First-principles data

formula & symmetry & case & method & remark & result \\
\hline
(001) monoclinic Ni₃Sn₂Sb₂ surface & C2/m & 10.2 Å film & PBEsol & - & ⟨d_NN⟩ 2.543 Å; film thickness t from the outermost nuclear positions 8.325 Å; minimum nearest-neighbour distance 2.449 Å \\
YF & - & sheet & PBE & - & ⟨d_NN⟩ 2.379 Å; vertical height h between the lowest and highest atoms 5.108 Å; mean F–neighbor distance (3 nearest neighbors) 2.379 Å \\
WMoTe4 & Cm & sheet, 3 layers & rVV10 & - & ⟨d_NN⟩ 2.765 Å; vertical height h between the lowest and highest atoms 17.93 Å; average layer spacing d_avg 7.138 Å \\
MoCoSi & F-43m & (110) surface, 9.8 Å film & PBE & - & ⟨d_NN⟩ 2.332 Å; film thickness t from the outermost nuclear positions 8.040 Å; minimum nearest-neighbour distance 2.245 Å \\
HfSnS2Se2 & P2/m & sheet, 3 layers & PBE+D3(BJ) & - & ⟨d_NN⟩ 2.600 Å; vertical height h between the lowest and highest atoms 15.34 Å; average layer spacing d_avg 6.026 Å \\
alpha-cristobalite SiO2 & P41212 & (001) surface, 5.2 Å film & PBEsol & - & ⟨d_NN⟩ 1.582 Å; minimum nearest-neighbour distance 1.531 Å \\
(112̄0) hexagonal WSiC₂ surface & P6₃mc & 4.7 Å film & PBE & - & ⟨d_NN⟩ 1.881 Å; film thickness t from the outermost nuclear positions 3.225 Å; minimum nearest-neighbour distance 1.823 Å \\
(010) orthorhombic ZrGeO₄ surface & Cmmm & 13.4 Å film & PBEsol & - & ⟨d_NN⟩ 1.929 Å; film thickness t from the outermost nuclear positions 12.74 Å; minimum nearest-neighbour distance 1.844 Å \\
(001) rutile VO₂ surface & P4₂/mnm & 4.2 Å film & r2SCAN & - & ⟨d_NN⟩ 1.794 Å; film thickness t from the outermost nuclear positions 2.768 Å; minimum nearest-neighbour distance 1.781 Å \\
CoNiGeSi₃ & - & (11-20) film, about 8 Å thick, with Pd for the outermost Co & PBE & - & ⟨d_NN⟩ 2.358 Å; vertical height h between the lowest and highest atoms 6.293 Å; shortest interatomic distance between a substituted site and the remainder of the film 2.468 Å \\
Mg₃Zn₂O₅ & - & (100) film, about 13 Å thick ({211} on the underlying cubic axes), with Sn for the outermost Zn & PBEsol & - & ⟨d_NN⟩ 2.043 Å; vertical height h between the lowest and highest atoms 12.57 Å; shortest interatomic distance between a substituted site and the remainder of the film 2.126 Å \\
wurtzite GaAs & P63mc & (11-20) surface, 4.0 Å film & PBEsol & - & ⟨d_NN⟩ 2.391 Å; film thickness t from the outermost nuclear positions 2.450 Å; minimum nearest-neighbour distance 2.391 Å \\
(112̄0) rhombohedral InGa₂Al₂Sb₅ surface & R3m & 6.7 Å film & PBE & - & ⟨d_NN⟩ 2.707 Å; film thickness t from the outermost nuclear positions 5.295 Å; minimum nearest-neighbour distance 2.674 Å \\
rhombohedral MnTiSe₃ & R3m & sheet, 2 layers & rev-vdW-DF2 & not the ground state & ⟨d_NN⟩ 2.536 Å; vertical height h between the lowest and highest atoms 15.60 Å; average layer spacing d_avg 9.274 Å \\
2H-SnS2 & P-3m1 & sheet, 2 layers & PBE+D3(BJ) & - & ⟨d_NN⟩ 2.584 Å; vertical height h between the lowest and highest atoms 8.790 Å; average layer spacing d_avg 5.824 Å \\
(112̄0) trigonal InAuSb₂ surface & P3m1 & 6.4 Å film & PBEsol & - & ⟨d_NN⟩ 2.679 Å; film thickness t from the outermost nuclear positions 5.502 Å; minimum nearest-neighbour distance 2.604 Å \\